| crystal | system | functional | remark | ¹⁷O QCC (C_Q) [MHz] | electric field gradient asymmetry parameter |
|---|---|---|---|---|---|
| amorphous InGaZnO4 cooled from the melt at 3 K/ps | O atom (neighbours Ga at 1.85 Å (which has 4 O), In at 2.06 Å (5 O), In at 2.26 Å (5 O); 3.21 Å from the defect) at an O vacancy (charge 0; the missing O was bonded to 3 In and 1 Zn; nearest metals Zn at 1.7 Å, In at 1.8 Å, In at 2.6 Å, In at 3.1 Å and In at 3.3 Å) | r2SCAN | such values missed their lab check; a learned potential made the glass | 5.07 | 0.30 |